Within DFT-r2SCAN, tetragonal Au1 Re1 Ta1 Ti1 (P4/nmm) is found to have an E_form of -0.48 eV atom⁻¹. monoclinic Cd2 Ge1 Hg1 S6 Sr1 (Cc) was studied in DFT-HSE06, where its calculated band gap equals 2.83 eV. Within DFT-r2SCAN, hexagonal H1 Li11 N4 (10-10) (P63mc) is found to have a surface energy of 0.59 J/m2. Within DFT-r2SCAN, cubic La3 Nd1 O6 (Ia-3) is found to have a V/N of 18.1 Å³ per atom. Within DFT-r2SCAN, hexagonal Cu1 La1 Si1 (10-13) (P63/mmc) is found to have a surface energy of 1.22 J/m2. hexagonal Cu2 La1 Si1 (P63/mmc) was studied in DFT-r2SCAN, where its average energy of a set of vacancies equals 1.07 eV. cubic K2Sn2O3 was studied in DFT-HSE06, where its calculated smallest direct band-gap energy E_g,dir equals 1.79 eV and its calculated band gap with SOC equals 1.65 eV. trigonal Au1 C2 Nb2 S1 Ta1 (P3m1) was studied in DFT-r2SCAN, where its compression modulus equals 175 GPa. LiCr2N3 (P-3m1) was studied in DFT-r2SCAN (remark: the magnetic order is undecided), where its magnetic moment per atom equals 0.00 μB/atom. NdTaO4 (I-4) was studied in DFT-HSE06 (remark: 4f levels left out), where its calculated band gap equals 5.94 eV. Within DFT-r2SCAN, Hf2FeIr5B2 (P4/mbm) is found to have a largest atom-resolved magnetic moment of 3.24 μB, a magnetic polarization J of 0.33 T, a spin polarization ratio at the Fermi energy (absolute value) of 57 % and an energy advantage of parallel spin alignment over the best alternative arrangement of 28 meV per magnetic atom. Within DFT-r2SCAN, orthorhombic Nb3 O8 Tl1 (Pmmn) is found to have a magnetic moment per atom of 0.00 μB/atom.